Computed values

formula; system; theory; remark; mean bond length of Bi to its host neighbors in the fourth layer below a dimer row [Å]
clean Si(001)-2x1 with its in-plane lattice constant changed by +3.0%; neutral Bi atom on Si's site, 2.51 nm² cell; r²SCAN+rVV10; "a bare dimer is flat rather than buckled in some state; includes a rearrangement of the surface; on this stretched face a flat dimer may be lower; the reference has a trapped carrier, so it depends on that one's depth"; 2.87